Simulation summary

r2SCAN gives a Cd-for-Si substitution in β-SiC a Bader charge of the Cd atom in charge state 0 of 0.78 e, a Bader charge of the Cd atom in charge state -1 of 0.75 e and a Bader charge of the Cd atom in charge state -2 of 0.72 e.
RPBE on rescaled rev-vdW-DF2 geometries gives Mo in place of one Cu atom 4.1 Å below the Cu(111) surface (remark: the same calculation in rev-vdW-DF2 missed its lab check on pure metals) a substitution energy of Mo for Cu relative to bulk Mo and bulk Cu of 1.80 eV.
RPA+rSE@PBEsol//r2SCAN+rVV10 gives adsorbed HfCl₄ on clean GaAs(110) (non-dissociative adsorption, θ = 0.74 nm⁻²) (remark: not checked against measurements) an energy of adsorption, negative when adsorption is favorable of -1.32 eV.
LAK ΔSCF on r2SCAN geometries predicts that an O atom (neighbours Zn at 1.91 Å (which has 4 O), Ga at 2.00 Å (5 O), Zn at 2.06 Å (5 O), In at 2.18 Å (5 O); 2.69 Å from the defect) at interstitial H (charge -1; as H on metal; nearest metals In at 1.9 Å, In at 1.9 Å, Zn at 3.0 Å, Ga at 3.3 Å and In at 3.4 Å) in amorphous oxide with a metal composition of In:Ga:Zn = 2:2:1 (remark: not checked against measurements; a learned potential made the glass; usually not the lowest form at this charge; without the cell's charged background, about 0.2 eV higher per unit of positive charge) has an O 1s core-level shift (CLS) from the mean O binding energy in the pristine film of -0.32 eV.
B2GP-PLYP-D3(BJ)//ωB97X-D3(BJ) predicts that the gas-phase dissociative electron attachment e⁻ + SiH2ClI → SiHClI + H⁻ (remark: not checked against measurements) has an Eth (thermochemical, 0 K) of 3.17 eV.
rev-vdW-DF2 predicts that the surface dissociation step CH₃CHCH* + * → CH₂CHCH* + H* on Co/Si-terminated CoSi₂(110) (remark: not checked against measurements) has a reaction energy with each species adsorbed separately of 0.06 eV.
rev-vdW-DF2//r2SCAN+rVV10 gives HfCl4 adsorbed on a full inhibitor layer of benzoic acid (bound by PhCOOH + NH2* → C7H5O2* + NH3; 4.3 per nm²) on amorphous Si₃N₄ film surface with NH₂ and NH site densities of 4.3 and 4.3 nm⁻², respectively (in-plane cell area 1.16 nm²) (remark: not checked against measurements; one patch of a glass that a learned potential made; the slab has a lower form) an energy change on adsorption of the intact molecule (negative if bound) of -0.33 eV.
r2SCAN+rVV10 gives a free-standing (100) film of 6 cation layers cut from body-centred tetragonal (P42/mnm) GaN (indices based on a 5.5 × 5.5 × 3.2 Å unit cell, 2×1 supercell, coverage of 2 H₂O per 35 Å² on each side) (remark: not checked against measurements) a mean metal–ligand bond distance ⟨d⟩ in metal layer 1 numbered from the surface and averaged over the two faces of 1.931 Å, a mean metal–ligand bond distance ⟨d⟩ in metal layer 2 numbered from the surface and averaged over the two faces of 1.945 Å and a mean metal–ligand bond distance ⟨d⟩ in metal layer 3 numbered from the surface and averaged over the two faces of 1.945 Å.
DD-PBE0 on HSE06 geometries gives S on O's site in InGaZnO4 (P2/m) (Ga and Zn ordered in rows, charge +3, spin 1/2, on the O site with 3 In and 1 Zn at a mean 2.12 Å, about C1 symmetry, nucleus: Zn with 3 O at 1.85 to 1.99 Å and 1 S at 2.37 Å, 2.37 Å from the atom with the most spin) (remark: this charge is never the stable one; the sign means little, as η is near 1) a quadrupole coupling constant of ⁶⁷Zn of 40.8 MHz.
PBE0-D3(BJ)//ωB97X-D3(BJ) predicts that the Re⁺ + F⁻ ion-pair channel in gas-phase electron–ReF collisions (remark: not checked against measurements; includes a large, rough spin-orbit shift; a ground state's spin is unsure) has an Eth (thermochemical, 0 K) of 8.75 eV.
r2SCAN with semicore states predicts that an O atom (bonded to 1 In, 1 Ga and 1 Zn at 1.84 to 2.05 Å) in amorphous oxide with a metal composition of In:Ga:Zn = 5:1:6 (non-defective cell, melt-quench realization 3) (remark: such values missed their lab check; a learned potential made the glass) has a nuclear quadrupole coupling constant C_Q of ¹⁷O of 4.67 MHz.
optB88-vdW//r2SCAN+rVV10 predicts that the reaction [C4H12NSi]* + Ru(C6H6)(chd) → [C4H12NSi]Ru(C6H6)* + chd (Ru(C6H6)(chd) = (benzene)(1,3-cyclohexadiene)ruthenium) at a full inhibitor layer of bis(dimethylamino)dimethylsilane (bound by SiMe2(NMe2)2 + H* → SiC4H12N* + C2H7N; 2.1 per nm²), less one molecule per cell, on amorphous SiO2 with 4.1 OH per nm² (1.45 nm² cell) (remark: not checked against measurements; one patch of a glass that a learned potential made; the reference layer relaxed to a lower form; the slab has a lower form) has an overall energy change of reaction from isolated reactants to isolated products of 2.03 eV.